First-principles data

Q: What does r2SCAN+rVV10 give for the etch step (*Si)3SiH + H(g) → (*Si)2SiH2 + *Si• (H• breaking the Si-Si back bond) on Si(111), with one H on each top Si atom (1.15 nm² cell) (remark: this method missed its lab check on barriers; no saddle was found; semilocal DFT tends to lower or remove radicals' barriers)?
A: The activation energy from the initial state is 0.00 eV.

Q: What does ωB97M-V//r2SCAN+rVV10 give for the reaction CoCp(CO)2 → Co(C5H5)(CO)* + CO (CoCp(CO)2 = dicarbonyl(cyclopentadienyl)cobalt) on methylated a-SiO$_{2}$ slab modeling SiOCH, bearing 2.8 Si-CH$_{3}$ groups and 1.4 OH groups per nm² (simulation cell cross-section 1.45 nm²) (remark: r2SCAN+rVV10 missed its lab check on barriers; one patch of a glass that a learned potential made; the slab may have a lower form)?
A: The ΔE‡ (from the adsorbed state) is 1.85 eV and the ΔE‡ relative to the separated reactants is 1.03 eV.